At the SCAN level, neutral hydrogen in an interstitial position (H$_{i}$) in rutile nickel difluoride (24-atom cell) (remark: doubtful) shows a net spin moment of the cell of 0.379 μB and a largest spin moment on one atom of 1.716 μB.
When Mn3AlC (Pm-3m) is measured, the saturation moment per atom is 0.756 μB. According to revTPSS, Mn$_{3}$AlC (space group Pm$\bar{3}$m) has a magnetic moment of 1.57 μB/atom.
At the PBEsol level, a neutral aluminum-on-arsenic antisite defect (Al$_{As}$) (next to 4 Al) in GaAl$_{3}$As$_{4}$ (space group Amm2) (32-atom cell) shows a mean outward shift of the defect site's first shell of neighbours of 0.095 Å and a largest shift of a host atom of 0.114 Å.
According to PBE+D3(BJ), a Ga$_{2}$AlAs$_{2}$Sb(11$\bar{2}$0) slab (space group P3m1) (8.3 Å film) has an ionization potential of 4.90 eV.
At the r2SCAN level, a CdZnTe$_{2}$(100) slab (space group Pmn2$_{1}$) (6.8 Å film) shows a mean distance to the nearest neighbour of 2.650 Å, a distance between the film's outermost nuclei of 4.958 Å and a shortest distance between two atoms of 2.569 Å.
According to LDA, a δ-AuSn(10$\bar{1}$0) slab (7.5 Å film) (remark: doubtful) has a density of states within about 0.2 eV of the Fermi level of 0.600 states/eV per atom.
According to PBE, a TaNb(010) slab (space group Cmmm) (11.6 Å film) (remark: doubtful: it includes the strain energy of another functional's geometry) has a surface energy of 2.21 J/m2.
At the r2SCAN level, a PbSrNb$_{2}$O$_{6}$(100) slab (space group I$\bar{4}$2m) (5.7 Å film) (remark: doubtful: it includes the strain energy of another functional's geometry) shows a surface energy of 1.04 J/m2.
At the PBEsol level, antimony at the germanium position (Sb$_{Ge}$) in Pt$_{2}$GeSi (space group Pmc2$_{1}$) (1 in 8) shows a substitution energy of 1.09 eV.
According to optB88-vdW, a ZrSnS$_{4}$(110) slab (space group Imma) (5.1 Å film) has a computed band gap of 1.16 eV.
According to PBE, the (010) surface of CoNiGe2 (space group Pmc21) (6.0 Å film) has a mean distance to the nearest neighbour of 2.310 Å, a distance between the film's outermost nuclei of 4.502 Å and a shortest distance between two atoms of 2.292 Å.
At the PBEsol level, a t-zirconium oxide(100) slab (5.4 Å film) shows an ionization potential of 5.01 eV.
At the LDA level, a SnSeS(110) slab (space group Imma) (8.1 Å film) (remark: doubtful: it includes the strain energy of another functional's geometry) shows a surface energy of 0.43 J/m2.
At the PBEsol level, Cs$_{2}$NaFeF$_{6}$ (space group Fm$\bar{3}$m) shows a largest spin moment on one atom of 4.115 μB.
According to PBEsol, a MnP-type nickel monosilicide(100) slab (space group Pnma) (7.7 Å film) has a density of states within about 0.2 eV of the Fermi level of 0.582 states/eV per atom.
According to LDA, Y4AsPS3 (space group P-6m2) has a density of 4.372 g/cm³, a mean distance to the nearest neighbour of 2.688 Å, a lattice constant a of 8.067 Å, a lattice constant c of 3.758 Å, a mean distance from P to its 6 nearest neighbours of 2.993 Å and a mean distance from As to its 6 nearest neighbours of 2.992 Å.
According to HSE06+D3(BJ), cadmium at the indium position (Cd$_{In}$) (next to 3 As and 1 P) in In$_{3}$P$_{2}$As (space group P3m1) (1 in 12) has a computed widest gap near the Fermi level of 0.634 eV and a computed gap between filled and empty levels of 0.000 eV.
According to LDA, the (100) surface of TaWMo (space group Fmm2) (6.3 Å film) has a computed band gap of 0.00 eV.
According to PBE, Pt$_{2}$CuAl$_{6}$ (space group P$\bar{3}$m1) has a computed band gap of 0.00 eV.
According to PET-OMAD-S+D3(BJ) (machine-learned potential), Sn$_{4}$S$_{7}$Se (space group P3m1) has a volume of 21.3 Å³/atom.
At the r2SCAN level, spinel MnRh$_{2}$O$_{4}$ shows a largest spin moment on one atom of 4.377 μB.
At the PET-MAD-S 1.6 (machine-learned potential) level, a Mg$_{2}$Cd$_{2}$Se$_{3}$Te(11$\bar{2}$0) slab (space group P3m1) (11.0 Å film) shows a surface energy of 0.35 J/m2.
At the r2SCAN level, germanium on a lattice site (Ge$_{Al}$) in Al (aluminium) (space group I4/mmm) (1 in 36) shows a density of states within about 0.4 eV of the Fermi level of 0.357 states/eV per atom.
According to PBEsol, In$_{2}$AlP$_{2}$Sb (space group Imm2) has an electron effective mass of 0.06 m_e.